DFT results

Formula; System; Functional; Remark; Initial-state Zn 1s binding-energy shift (relative to its element's mean in the defect-free film) [eV]; Initial-state Zn 1s binding-energy shift (relative to the same atom without the defect) [eV]
InGaZnO₄ (amorphous, low density, 5.24 g/cm³); "Zn atom (bonded to 3 O; 1.56 Å from the defect) at an O vacancy (charge 0; the missing O was bonded to 1 In and 2 Zn; nearest metals Zn at 1.6 Å, In at 1.8 Å, Zn at 2.1 Å, Zn at 3.8 Å and In at 4.0 Å)"; DFT (r2SCAN); "not checked against measurements; a learned potential made the glass; with the core hole its sign may differ"; 0.82; 0.62